First-principles data

According to PBEsol on r2SCAN+rVV10 geometries, the perovskite compound NaTaO<sub>3</sub> ((111) layer biaxially strained by 0%, P21/c space group, pseudocubic axes a, b, c sorted from shortest to longest) (remark: not checked against measurements; functionals give different space groups) has a mean Born dynamical charge of sodium in the a direction of 1.07 e, a mean Born charge of sodium in the b direction of 1.07 e, a mean Na Born charge Z* parallel to the c axis of 1.08 e, a mean Born dynamical charge of tantalum in the a direction of 8.31 e, a mean Born charge of tantalum in the b direction of 8.31 e and a mean Ta Born charge Z* parallel to the c axis of 8.32 e.